Calculated properties

formula; space group; system; method; volume per atom [Å³/atom]
Zr₆FeCd₅; Immm; at 2 GPa; DFT (PBEsol); 19.7